{"formula": "AuSnSb", "sg": "F-43m", "xc": "DFT (r2SCAN)", "theoretical density [g/cm3]": 9.289, "mean distance to the closest neighbouring atom [angstrom]": 2.939, "length of lattice vector a [angstrom]": 6.788, "mean bond length between the Au site and its 8 nearest neighbours [angstrom]": 2.939}
{"formula": "LaIrGa5", "sg": "P4/mmm", "xc": "DFT (r2SCAN)", "theoretical density [g/cm3]": 8.286, "mean distance to the closest neighbouring atom [angstrom]": 2.722, "length of lattice vector a [angstrom]": 4.407, "unit-cell edge length c [angstrom]": 7.013, "mean bond length between the Ir site and its 8 nearest neighbours [angstrom]": 2.570}
{"formula": "GeAs4STe6", "sg": "P-3m1", "xc": "r2SCAN+rVV10", "theoretical density [g/cm3]": 6.042, "mean distance to the closest neighbouring atom [angstrom]": 2.827, "length of lattice vector a [angstrom]": 4.016, "unit-cell edge length c [angstrom]": 23.02, "mean bond length between the As site and its 6 nearest neighbours [angstrom]": 2.845}
{"formula": "sodium bismuth titanate", "sg": "C2/m", "xc": "hybrid DFT (HSE06)", "theoretical density [g/cm3]": 4.597, "mean distance to the closest neighbouring atom [angstrom]": 1.930, "length of lattice vector a [angstrom]": 10.80, "b [angstrom]": 5.404, "unit-cell edge length c [angstrom]": 5.642, "conventional unit cell angle β [degrees]": 111.7, "expt.": "Na0.5Bi0.5TiO3 (alloy, rhombohedral perovskite, R3c): density 6.01 g/cm³ (ceramic, X-ray density, powder XRD Rietveld)"}
{"formula": "double perovskite Cs2AgAsCl6", "sg": "Fm-3m", "xc": "DFT (PBEsol)", "theoretical density [g/cm3]": 4.032, "mean distance to the closest neighbouring atom [angstrom]": 2.741, "length of lattice vector a [angstrom]": 10.29, "mean bond length between the As site and its 6 nearest neighbours [angstrom]": 2.498}
{"formula": "La3CuHfS7", "sg": "P63", "xc": "DFT (PBEsol)", "theoretical density [g/cm3]": 5.413, "mean distance to the closest neighbouring atom [angstrom]": 2.440, "length of lattice vector a [angstrom]": 10.20, "unit-cell edge length c [angstrom]": 6.014, "mean bond length between the Hf site and its 4 nearest neighbours [angstrom]": 2.367}
{"formula": "ScGeIO6", "sg": "P312", "xc": "DFT (r2SCAN)", "remark": "doubtful: the cell's symmetry or starting geometry may have kept it from a lower structure", "theoretical density [g/cm3]": 4.818, "length of lattice vector a [angstrom]": 5.318}
{"formula": "Ga4SbBi3", "sg": "R3m", "xc": "DFT (r2SCAN)", "theoretical density [g/cm3]": 6.836, "mean distance to the closest neighbouring atom [angstrom]": 2.713, "length of lattice vector a [angstrom]": 4.452, "unit-cell edge length c [angstrom]": 43.63, "mean bond length between the Sb site and its 4 nearest neighbours [angstrom]": 2.694}
{"formula": "Li8AgAuBr6", "sg": "Immm", "xc": "hybrid DFT (HSE06)", "theoretical density [g/cm3]": 4.226, "mean distance to the closest neighbouring atom [angstrom]": 2.712, "length of lattice vector a [angstrom]": 7.646, "b [angstrom]": 7.791, "unit-cell edge length c [angstrom]": 11.08, "mean bond length between the Li site and its 6 nearest neighbours [angstrom]": 2.743}
{"formula": "Ba2Pt3HgSn4", "sg": "P-4m2", "xc": "DFT (r2SCAN)", "theoretical density [g/cm3]": 10.13, "mean distance to the closest neighbouring atom [angstrom]": 2.905, "length of lattice vector a [angstrom]": 4.822, "unit-cell edge length c [angstrom]": 10.83, "mean bond length between the Hg site and its 4 nearest neighbours [angstrom]": 2.821}
{"formula": "Sr2ZrPtO6", "sg": "I4/m", "xc": "hybrid DFT (HSE06)", "theoretical density [g/cm3]": 7.122, "mean distance to the closest neighbouring atom [angstrom]": 2.128, "length of lattice vector a [angstrom]": 5.664, "unit-cell edge length c [angstrom]": 8.105, "mean bond length between the Zr site and its 6 nearest neighbours [angstrom]": 2.061}
{"formula": "Rb2Zn2PAs", "sg": "P3m1", "xc": "DFT (PBEsol)", "theoretical density [g/cm3]": 3.880, "mean distance to the closest neighbouring atom [angstrom]": 2.724, "length of lattice vector a [angstrom]": 4.148, "unit-cell edge length c [angstrom]": 11.71, "mean bond length between the Zn site and its 3 nearest neighbours [angstrom]": 2.401}
{"formula": "Pd5CoCu4Bi2", "sg": "Cm", "xc": "DFT (PBEsol)", "theoretical density [g/cm3]": 11.64, "mean distance to the closest neighbouring atom [angstrom]": 2.629, "length of lattice vector a [angstrom]": 14.18, "b [angstrom]": 3.832, "unit-cell edge length c [angstrom]": 7.825, "conventional unit cell angle β [degrees]": 122.0}
{"formula": "NbAl5", "sg": "R32", "xc": "DFT (r2SCAN)", "theoretical density [g/cm3]": 3.929, "mean distance to the closest neighbouring atom [angstrom]": 2.739, "length of lattice vector a [angstrom]": 5.005, "unit-cell edge length c [angstrom]": 13.31, "mean bond length between the Nb site and its 12 nearest neighbours [angstrom]": 2.828}
{"formula": "Ba2LiO2F", "sg": "R-3m", "xc": "hybrid DFT (HSE06)", "theoretical density [g/cm3]": 4.274, "mean distance to the closest neighbouring atom [angstrom]": 2.221, "length of lattice vector a [angstrom]": 4.062, "unit-cell edge length c [angstrom]": 27.13, "mean bond length between the Li site and its 2 nearest neighbours [angstrom]": 1.769}
{"formula": "Ta2MoSiC4", "sg": "P3m1", "xc": "DFT (r2SCAN)", "theoretical density [g/cm3]": 8.595, "mean distance to the closest neighbouring atom [angstrom]": 1.982, "length of lattice vector a [angstrom]": 3.272, "mean bond length between the Ta site and its 4 nearest neighbours [angstrom]": 2.063}
{"formula": "Zr2MoC2", "sg": "P-6m2", "xc": "DFT (r2SCAN)", "theoretical density [g/cm3]": 6.925, "mean distance to the closest neighbouring atom [angstrom]": 2.213, "length of lattice vector a [angstrom]": 3.273, "unit-cell edge length c [angstrom]": 15.64, "average Zr-site bond length (first coordination sphere) [angstrom]": 2.329}
{"formula": "Zn3CuS4", "sg": "P-43m", "xc": "DFT (PBEsol)", "theoretical density [g/cm3]": 4.322, "mean distance to the closest neighbouring atom [angstrom]": 2.276, "length of lattice vector a [angstrom]": 5.302, "mean bond length between the S site and its 4 nearest neighbours [angstrom]": 2.296}
{"formula": "TiVMo2N4", "sg": "P3m1", "xc": "DFT (r2SCAN)", "theoretical density [g/cm3]": 7.503, "mean distance to the closest neighbouring atom [angstrom]": 2.115, "length of lattice vector a [angstrom]": 2.840, "unit-cell edge length c [angstrom]": 10.98, "mean bond length between the Ti site and its 6 nearest neighbours [angstrom]": 2.120}
{"formula": "Mo3WSe8", "sg": "Cm", "xc": "HSE06+D3", "theoretical density [g/cm3]": 7.564, "mean distance to the closest neighbouring atom [angstrom]": 2.507}
{"formula": "Ag2ZnSiSSe3", "sg": "Cm", "xc": "DFT (PBEsol)", "theoretical density [g/cm3]": 5.301, "mean distance to the closest neighbouring atom [angstrom]": 2.315, "length of lattice vector a [angstrom]": 7.679, "b [angstrom]": 7.799, "unit-cell edge length c [angstrom]": 7.150, "conventional unit cell angle β [degrees]": 122.2}
{"formula": "Ca2Pd2Ag", "sg": "C2/c", "xc": "DFT (PBEsol)", "theoretical density [g/cm3]": 6.327, "mean distance to the closest neighbouring atom [angstrom]": 2.779, "length of lattice vector a [angstrom]": 9.796, "b [angstrom]": 5.517, "unit-cell edge length c [angstrom]": 8.096, "conventional unit cell angle β [degrees]": 105.9}
{"formula": "Ba3Cu", "sg": "Cmmm", "xc": "DFT (r2SCAN)", "theoretical density [g/cm3]": 3.638, "mean distance to the closest neighbouring atom [angstrom]": 3.211, "length of lattice vector a [angstrom]": 6.702, "b [angstrom]": 14.02, "unit-cell edge length c [angstrom]": 4.620, "mean bond length between the Cu site and its 6 nearest neighbours [angstrom]": 3.227}
{"formula": "FeMn2Pt3", "sg": "P3m1", "xc": "DFT (PBEsol)", "remark": "not the ground state", "theoretical density [g/cm3]": 14.81, "mean distance to the closest neighbouring atom [angstrom]": 2.607, "length of lattice vector a [angstrom]": 2.749, "unit-cell edge length c [angstrom]": 12.87, "mean bond length between the Mn site and its 12 nearest neighbours [angstrom]": 2.692}